a-InGaZnO (In:Ga:Zn = 2:2:1), O atom (bonded to 3 In at 2.04 to 2.07 Å), quenched sample no. 2, free of defects
functional: HSE06 on r²SCAN geometries
remark: such values missed their lab check; a learned potential made the glass
¹⁷O NMR quadrupolar coupling parameter C_Q: 4.19 MHz

InGaZnO4 with an amorphous structure, O atom (bonded to 2 In and 2 Zn at 1.95 to 2.21 Å), quenched sample no. 3, free of defects
functional: LAK on r²SCAN geometries
remark: such values missed their lab check; a learned potential made the glass
¹⁷O NMR quadrupolar coupling parameter C_Q: -3.22 MHz

amorphous In-Ga-Zn oxide (In:Ga:Zn = 10:1:1), O atom (bonded to 4 In; 3.35 Å from the defect) at an O vacancy holding one H (charge +1; as H on metal; the missing O was bonded to 3 In; nearest metals In at 2.1 Å, In at 2.2 Å, In at 2.3 Å, In at 3.5 Å and In at 3.8 Å)
functional: LAK on r²SCAN geometries
remark: such values missed their lab check; a learned potential made the glass
¹⁷O NMR quadrupolar coupling parameter C_Q: 2.41 MHz

amorphous In-Ga-Zn oxide (In:Ga:Zn = 3:1:2), O atom (bonded to 2 In and 2 Zn; 3.30 Å from the defect) at an O vacancy (charge 0; the missing O was bonded to 1 In, 1 Ga and 2 Zn; nearest metals In at 1.4 Å, Zn at 1.8 Å, Zn at 2.6 Å, Ga at 3.0 Å and Ga at 3.6 Å)
functional: r2SCAN
remark: such values missed their lab check; a learned potential made the glass
¹⁷O NMR quadrupolar coupling parameter C_Q: -1.96 MHz
asymmetry parameter of the nuclear quadrupole interaction: 0.51

amorphous In-Ga-Zn oxide (In:Ga:Zn = 1:1:2), O atom (bonded to 3 In and 1 Ga; 3.45 Å from the defect) at an O vacancy holding one H (charge -1; as H on metal; the missing O was bonded to 1 Ga and 2 Zn; nearest metals Zn at 1.6 Å, Zn at 1.9 Å, Ga at 2.0 Å, Zn at 2.9 Å and Ga at 3.3 Å)
functional: LAK on r²SCAN geometries
remark: such values missed their lab check; a learned potential made the glass; it may ionize in a larger cell; metals trap two of the electrons, and in HSE06 such forms are almost never as stable as charge +1
¹⁷O NMR quadrupolar coupling parameter C_Q: 2.77 MHz

a-InGaZnO (In:Ga:Zn = 1:2:1), O atom (bonded to 1 In and 2 Ga at 1.85 to 2.10 Å) (the higher in coupling of 2 such), quenched sample no. 2, free of defects
functional: HSE06 on r²SCAN geometries
remark: such values missed their lab check; a learned potential made the glass
¹⁷O NMR quadrupolar coupling parameter C_Q: 5.41 MHz

a-InGaZnO (In:Ga:Zn = 2:1:1), O atom (bonded to 4 In; 3.49 Å from the defect) at interstitial H (charge -1; as a hydroxyl; nearest metals Ga at 2.4 Å, In at 2.7 Å, In at 2.7 Å, In at 2.8 Å and In at 2.8 Å)
functional: HSE06 on r²SCAN geometries
remark: such values missed their lab check; a learned potential made the glass; metals trap two of the electrons, and in HSE06 such forms are almost never as stable as charge +1; the sign means little, as η is near 1
¹⁷O NMR quadrupolar coupling parameter C_Q: 1.98 MHz

amorphous ternary oxide containing gallium and zinc in a mole ratio of 1 to 5, O atom (bonded to 1 Ga and 2 Zn; 3.74 Å from the defect) at an O vacancy holding one H (charge +1; as H on metal; the missing O was bonded to 1 Ga and 3 Zn; nearest metals Zn at 1.5 Å, Zn at 2.1 Å, Zn at 2.1 Å, Ga at 2.4 Å and Zn at 3.4 Å)
functional: LAK on r²SCAN geometries
remark: such values missed their lab check; a learned potential made the glass
¹⁷O NMR quadrupolar coupling parameter C_Q: 4.93 MHz

Ga2O3 with an amorphous structure, O atom (bonded to 4 Ga; 3.38 Å from the defect) at interstitial H (charge -1; as a hydroxyl; nearest metals Ga at 2.4 Å, Ga at 2.6 Å, Ga at 2.7 Å, Ga at 2.8 Å and Ga at 2.9 Å)
functional: LAK on r²SCAN geometries
remark: such values missed their lab check; a learned potential made the glass; metals trap two of the electrons, and in HSE06 such forms are almost never as stable as charge +1; includes a lasting rearrangement of the glass; the sign means little, as η is near 1
¹⁷O NMR quadrupolar coupling parameter C_Q: -1.05 MHz

amorphous ternary oxide containing indium and gallium in a mole ratio of 2 to 1, O atom (bonded to 1 In and 3 Ga; 3.50 Å from the defect) at interstitial H (charge -1; as a hydroxyl; nearest metals Ga at 2.4 Å, In at 2.6 Å, In at 2.6 Å, Ga at 2.8 Å and In at 2.9 Å)
functional: HSE06 on r²SCAN geometries
remark: such values missed their lab check; a learned potential made the glass; metals trap two of the electrons, and in HSE06 such forms are almost never as stable as charge +1; the sign means little, as η is near 1
¹⁷O NMR quadrupolar coupling parameter C_Q: -1.94 MHz

amorphous ternary oxide containing gallium and zinc in a mole ratio of 1 to 1, O atom (bonded to 3 Ga; 2.94 Å from the defect) at an O vacancy (charge 0; the missing O was bonded to 2 Ga and 1 Zn; nearest metals Ga at 1.4 Å, Zn at 1.8 Å, Ga at 2.1 Å, Ga at 3.3 Å and Zn at 3.3 Å)
functional: LAK on r²SCAN geometries
remark: such values missed their lab check; a learned potential made the glass
¹⁷O NMR quadrupolar coupling parameter C_Q: 5.48 MHz

amorphous ternary oxide containing gallium and zinc in a mole ratio of 1 to 2, O atom (bonded to 2 Ga and 2 Zn; 3.30 Å from the defect) at interstitial H (charge -1; as H on metal; nearest metals Zn at 1.6 Å, Zn at 1.7 Å, Zn at 2.9 Å, Ga at 3.0 Å and Zn at 3.2 Å)
functional: LAK on r²SCAN geometries
remark: such values missed their lab check; a learned potential made the glass; usually not the lowest form at this charge
¹⁷O NMR quadrupolar coupling parameter C_Q: 4.53 MHz